First-principles data

According to LDA, Y4SeS5 in Cm (remark: doubtful: it includes the strain energy of another functional's geometry) has an excess enthalpy over a mechanical mixture of C2/m Y2Se3 and C2/m Y2S3 of -1.735 meV/atom.